- SnIrRuMg(110) surface [F-43m], 4.4 Å film: PET-OMat-S (machine-learned potential) specific surface energy 1.49 J m-2
- Ti3MgO6(11-20) surface [R-3], 10.3 Å film: r2SCAN+rVV10 specific surface energy 1.63 J m-2
- GaInZrSc(110) surface [P4mm], 8.7 Å film: hybrid DFT (HSE06) (remark: doubtful: it includes the strain energy of another functional's geometry) specific surface energy 1.24 J m-2
- In6P5As [C2], (100) surface, 12.5 Å film: DFT (PBEsol) specific surface energy 0.69 J m-2
- Au2RhSc3(110) surface [P4/mmm], 9.3 Å film: r2SCAN+SOC specific surface energy 1.27 J m-2
- InV2(110) surface [I4/mmm], 4.5 Å film: DFT (r2SCAN) specific surface energy 1.74 J m-2
- Pd2Co3Fe5(101) surface [P4/mmm], 10.8 Å film: DFT (PBEsol) specific surface energy 2.53 J m-2
- SbP5(001) surface [P21/m], 16.3 Å film: SG4 (remark: doubtful: it includes the strain energy of another functional's geometry) specific surface energy 0.41 J m-2
- Zn2SrF6(11-20) surface [P-31m], 5.3 Å film: optB88-vdW (remark: doubtful: it includes the strain energy of another functional's geometry) specific surface energy 0.61 J m-2
- orthorhombic antiperovskite Ba3GeO(001) surface, 3.7 Å film: HISS (remark: doubtful: it includes the strain energy of another functional's geometry) specific surface energy 0.52 J m-2
- ZnCaBaP2(100) surface [Cmc21], 6.3 Å film: optB88-vdW (remark: doubtful: it includes the strain energy of another functional's geometry) specific surface energy 1.00 J m-2
- Ti2NAs [R3m], (11-20) surface, 7.8 Å film: r2SCAN+D3(BJ) specific surface energy 2.30 J m-2
- Al3Ni2Ru(101) surface [P4/mmm], 8.4 Å film: hybrid DFT (HSE06) (remark: doubtful: it includes the strain energy of another functional's geometry) specific surface energy 2.63 J m-2
- Ge5Te6(110) surface [C2/m], 5.8 Å film: DFT (r2SCAN) specific surface energy 0.15 J m-2
- In5ZnLa6(010) surface [Cmmm], 16.4 Å film: PET-OMat-S (machine-learned potential) (remark: doubtful: the cells may differ in a second way, such as a distortion that only some of them made, so their differences needn't come from the stated change) specific surface energy 0.65 J m-2
- In6AuPd5(001) surface [P2/m], 20.9 Å film: DFT (r2SCAN) (remark: doubtful: it includes the strain energy of another functional's geometry) specific surface energy 0.74 J m-2